{"compound": "low-density a-InGaZnO4 model with ρ = 5.53 g·cm⁻³", "system": "O atom (bonded to 1 In, 1 Ga and 2 Zn; to 1 In, 1 Ga and 1 Zn without the defect; 3.41 Å from the defect) at interstitial H (charge +1; as a hydroxyl; nearest metals Ga at 2.3 Å, Zn at 2.6 Å, Zn at 2.9 Å, Zn at 3.6 Å and Zn at 3.6 Å)", "method": "r2SCAN", "remark": "such values missed their lab check; a learned potential made the glass; includes a lasting rearrangement of the glass", "nuclear quadrupole coupling constant C_Q of ¹⁷O [MHz]": -2.88, "quadrupole asymmetry parameter η": 0.64}
{"compound": "amorphous mixed oxide of indium, gallium and zinc in the atomic proportions 1:1:2", "system": "O atom (bonded to 2 In, 1 Ga and 1 Zn; 3.39 Å from the defect) at an O vacancy holding one H (charge +1; as H on metal; the missing O was bonded to 2 In and 2 Zn; nearest metals Zn at 1.9 Å, In at 2.1 Å, In at 2.5 Å, Zn at 3.0 Å and Ga at 3.4 Å)", "method": "LAK on r²SCAN geometries", "remark": "such values missed their lab check; a learned potential made the glass; the sign means little, as η is near 1", "nuclear quadrupole coupling constant C_Q of ¹⁷O [MHz]": -1.93}
{"compound": "amorphous In-Ga-Zn oxide (In:Ga:Zn = 4:2:3)", "system": "O atom (bonded to 1 In and 2 Zn; to 2 In and 2 Zn without the defect; 2.71 Å from the defect) at an O vacancy holding one H (charge -1; as H on metal; the missing O was bonded to 3 In and 1 Zn; nearest metals In at 1.9 Å, In at 2.2 Å, In at 2.2 Å, In at 2.4 Å and Zn at 2.9 Å)", "method": "r2SCAN", "remark": "such values missed their lab check; a learned potential made the glass; it may ionize in a larger cell; metals trap two of the electrons, and in HSE06 such forms are almost never as stable as charge +1", "nuclear quadrupole coupling constant C_Q of ¹⁷O [MHz]": 3.84, "quadrupole asymmetry parameter η": 0.84}
{"compound": "In2O3 with an amorphous structure", "system": "O atom (bonded to 4 In at 2.18 to 2.37 Å), defect-free, quenched sample 4", "method": "r2SCAN", "remark": "such values missed their lab check; a learned potential made the glass", "nuclear quadrupole coupling constant C_Q of ¹⁷O [MHz]": 3.42, "quadrupole asymmetry parameter η": 0.65}